Calculated properties

With r2SCAN+rVV10, we obtain for tetragonal (P42/nmc) ZrO2 with Ga on 3.12% of the cation sites and F on 1.56% of the anion sites (stress-free, one quasi-random Zr31GaO63F cell) (remark: this method missed its lab check) a mean static permittivity (at fixed strain) of 49.0, a lowest principal static permittivity (at fixed strain) of 18.1, a middle principal static permittivity (at fixed strain) of 63.4 and a highest principal static permittivity (at fixed strain) of 65.5.